First-principles data

Within GW (G0W0@HSE06), Mg2InVO6 (R3) is found to have a calculated minimum vertical band gap of 3.941 eV. SnIn₂Au₂Sb (R3m) was studied in MACE-MPA-0 (machine-learned potential), where its cell volume per atom equals 26.0 Å3/atom. Within r²SCAN-L, Ti₆O (P-31m) is found to have a DOS within ~0.2 eV of E_F of 0.738 states/eV per atom. Within PBEsol, Ni₃Pt₃GeSi₂ (I-4m2) is found to have a DOS within ~0.2 eV of E_F of 0.325 states/eV per atom. 1T-NbS₂ (at 2 GPa) was studied in rev-vdW-DF2, where its cell volume per atom equals 18.5 Å3/atom. Within PBEsol, GaP (R-3m) (+3% shear strain between [11-20] and [1-100]) is found to have a ⟨d_NN⟩ of 2.280 Å, a shortest bond length from P to its first coordination sphere of 2.203 Å and a d_max from P to its first coordination shell of 2.381 Å. Cs2Mg2KTlTe4 (Cm) (+1.5% shear strain between [100] and [010]) was studied in PBEsol (remark: doubtful), where its electron band mass equals 0.41 mₑ. GaPt₉Sc₂ (P4/mmm) was studied in HSE06, where its frequency of the lowest Γ-point optical mode (negative values denote imaginary frequencies) equals 59.66 cm-1. Al₃Ga₄Sb₄As₃ (Imm2) was studied in TASK, where its calculated E_g equals 1.32 eV. Within optB88-vdW, Sn₂Rh₃Ca (P6/mmm) (on the lattice of CaRh3Ge2) (remark: doubtful) is found to have a DOS within ~0.2 eV of E_F of 0.256 states/eV per atom. CoPb₂O₂Cl₂ (I4/mmm) was studied in optB88-vdW (remark: doubtful: it includes the strain energy of another functional's geometry), where its E_form equals -1.27 eV per atom. Within PBEsol+DMFT, Al₅NiMn₄ (P4/mmm) is found to have a maximum PM-phase persistent d-shell moment of 2.547 Bohr magnetons and a largest instantaneous d-shell moment m_inst of 2.959 Bohr magnetons. Within MACE-MPA-0 (machine-learned potential), SrPdCuAsSb (P4/nmm) (remark: without LO-TO splitting) is found to have a maximum zone-center phonon frequency (no LO-TO splitting) of 161 cm-1. ZnCuLaGe₂ (I-4m2) was studied in HSE06, where its calculated E_g equals 0.00 eV. AlAgIBr₃ (P1) was studied in r2SCAN, where its cell volume per atom equals 35.3 Å3/atom. MnPt4CoNi3 (Imm2) (+1% biaxial strain in the (001) plane) was studied in HSE06, where its calculated E_g equals 0.00 eV.